DFT results

AlB3P2Bi2 in Cmm2 was studied in LDA (remark: without LO-TO splitting), where its highest phonon wavenumber at q = 0 (without LO–TO splitting) equals 700 cm^-1. Within HISS, Hg4 Mg1 Se2 Te3 in R3m, No. 160 is found to have a volume of 32 Å³/atom.